{"compound": "pristine InP (110) facet", "system": "C atom (bonded to 3 H and Si; one of 6 alike) of intact adsorbed SiMe3(NHSiMe3), surface coverage 0.68 nm⁻²", "method": "HSE06 ΔSCF on r2SCAN+rVV10 geometries", "remark": "not checked against measurements", "core-level C 1s binding-energy shift (relative to C bonded to 3 H and Si in gaseous SiMe3(NHSiMe3)) [eV]": 0.02}